the La-Sc-Sn compound La12ScSn3 [P4/mmm] was studied in r²SCAN, where its nearest neighbours (La–La) equals 3.57 Å, its nearest neighbours (La–Sn) equals 3.57 Å and its nearest neighbours (La–Sc) equals 3.58 Å. CeThN2Te [I4mm] was studied in r²SCAN, where its nearest neighbours (Ce–N) equals 2.29 Å, its nearest neighbours (Th–N) equals 2.34 Å and its nearest neighbours (Th–Te) equals 3.56 Å. Y2AgGa3 [Cm] was studied in r²SCAN, where its nearest neighbours (Ga–Ga) equals 2.54 Å, its nearest neighbours (Ag–Ga) equals 2.59 Å, its nearest neighbours (Y–Ag) equals 3.07 Å and its nearest neighbours (Y–Ga) equals 3.07 Å. Within r²SCAN+U, PuO(CO3) [P6_3/mmc] is found to have a nearest neighbours (C–O) of 1.28 Å and a nearest neighbours (Pu–O) of 2.07 Å. Within r²SCAN, the Ca-Rh-In compound CaRh2In [Fm-3m] is found to have a nearest neighbours (Ca–Rh) of 2.84 Å and a nearest neighbours (Rh–In) of 2.84 Å. Within r²SCAN+U, Li2MnSnCl6 [R3] is found to have a nearest neighbours (Li–Cl) of 2.46 Å, a nearest neighbours (Mn–Cl) of 2.55 Å and a nearest neighbours (Sn–Cl) of 2.81 Å. the Mg-Ni-Cu compound MgNiCu [Imma] was studied in r²SCAN, where its nearest neighbours (Cu–Cu) equals 2.41 Å, its nearest neighbours (Ni–Cu) equals 2.42 Å and its nearest neighbours (Mg–Ni) equals 2.82 Å. Within r²SCAN, RbNa5Be8O11 [P-1] is found to have a nearest neighbours (Be–O) of 1.53 Å, a nearest neighbours (Na–O) of 2.28 Å and a nearest neighbours (Rb–O) of 2.77 Å. Rb2LiZnF6 (rubidium lithium zinc fluoride) [R-3m] was studied in r²SCAN, where its nearest neighbours (Zn–F) equals 1.92 Å, its nearest neighbours (Li–F) equals 1.98 Å and its nearest neighbours (Rb–F) equals 2.92 Å. Within r²SCAN+rVV10, C12H17NO4 [P-1] is found to have a nearest neighbours (H–O) of 0.97 Å, a nearest neighbours (H–N) of 1.02 Å, a nearest neighbours (C–H) of 1.09 Å, a nearest neighbours (C–N) of 1.30 Å, a nearest neighbours (C–O) of 1.30 Å and a nearest neighbours (C–C) of 1.38 Å. Si2Te3S [Cm] was studied in r²SCAN+rVV10, where its nearest neighbours (Si–S) equals 2.16 Å and its nearest neighbours (Si–Te) equals 2.51 Å. SrNiGa3 [Cmcm] was studied in r²SCAN, where its nearest neighbours (Ni–Ga) equals 2.41 Å and its nearest neighbours (Sr–Ga) equals 3.14 Å. Sc6Ge2SiTe3 [C2/m] was studied in r²SCAN, where its nearest neighbours (Sc–Si) equals 2.72 Å, its nearest neighbours (Sc–Ge) equals 2.73 Å and its nearest neighbours (Sc–Te) equals 2.99 Å. the Gd-Fe-Sn compound GdFe6Sn6 [Cmcm] was studied in r²SCAN, where its nearest neighbours (Fe–Fe) equals 2.71 Å, its nearest neighbours (Fe–Sn) equals 2.73 Å and its nearest neighbours (Gd–Sn) equals 3.06 Å. Within r²SCAN+U, SrAgCoF6 [P42nm] is found to have a nearest neighbours (Co–F) of 1.87 Å, a nearest neighbours (Ag–F) of 2.35 Å and a nearest neighbours (Sr–F) of 2.36 Å. Within r²SCAN+rVV10, RbTl2AgBr4 [Cmcm] is found to have a nearest neighbours (Ag–Br) of 2.70 Å, a nearest neighbours (Tl–Br) of 3.18 Å and a nearest neighbours (Rb–Br) of 3.44 Å.